{"compound": "RhAl", "space_group": "Pm-3m", "system": "S trapped at a vacancy of Rh", "method": "r2SCAN meta-GGA", "remark": "not checked against measurements; the small cell strains the interstitial, raising its energy", "log10 of the vacancy concentration per host atom required to trap 50% of the S at 100 °C": -50.2, "log10 of the vacancy concentration per host atom required to trap 50% of the S at 400 °C": -28.3, "log10 of the vacancy concentration per host atom required to trap 50% of the S at 800 °C": -18.1}
{"compound": "cubic AuAl₂", "space_group": "Fm3̄m", "system": "bound S–vacancy pair, with the vacancy on the Al site,", "method": "r2SCAN meta-GGA", "remark": "not checked against measurements; the lowest interstitial has a host atom off its site, which may take a high barrier to reach; in the undisturbed crystal it would dissolve less, bind to vacancies more strongly and perhaps move faster", "log10 of the vacancy concentration per host atom required to trap 50% of the S at 100 °C": -26.7, "log10 of the vacancy concentration per host atom required to trap 50% of the S at 400 °C": -14.8, "log10 of the vacancy concentration per host atom required to trap 50% of the S at 800 °C": -9.3}
{"compound": "cubic PtAl₂", "space_group": "Fm3̄m", "system": "bound S–vacancy pair, with the vacancy on the Al site,", "method": "r2SCAN meta-GGA", "remark": "not checked against measurements; the lowest interstitial has a host atom off its site, which may take a high barrier to reach; in the undisturbed crystal it would dissolve less, bind to vacancies much more strongly and perhaps move faster", "log10 of the vacancy concentration per host atom required to trap 50% of the S at 100 °C": -9.1, "log10 of the vacancy concentration per host atom required to trap 50% of the S at 400 °C": -4.9, "log10 of the vacancy concentration per host atom required to trap 50% of the S at 800 °C": -2.9}
{"compound": "tetragonal TiAlN₂", "space_group": "I4₁/amd", "system": "bound S–vacancy pair, with the vacancy on the Al site,", "method": "RPBE on rescaled r²SCAN geometries", "remark": "not checked against measurements; the small cell strains the interstitial, raising its energy; the lone vacancy reconstructs, with one Ti atom moved from its own site to a site of Al", "log10 of the vacancy concentration per host atom required to trap 50% of the S at 100 °C": -13.8, "log10 of the vacancy concentration per host atom required to trap 50% of the S at 400 °C": -7.7, "log10 of the vacancy concentration per host atom required to trap 50% of the S at 800 °C": -4.9}
{"compound": "cubic Ta", "space_group": "Im3̄m", "system": "bound vacancy–sulfur pair", "method": "RPBE on rescaled r²SCAN geometries", "remark": "not checked against measurements", "log10 of the vacancy concentration per host atom required to trap 50% of the S at 100 °C": -35.4, "log10 of the vacancy concentration per host atom required to trap 50% of the S at 400 °C": -20.1, "log10 of the vacancy concentration per host atom required to trap 50% of the S at 800 °C": -13.1}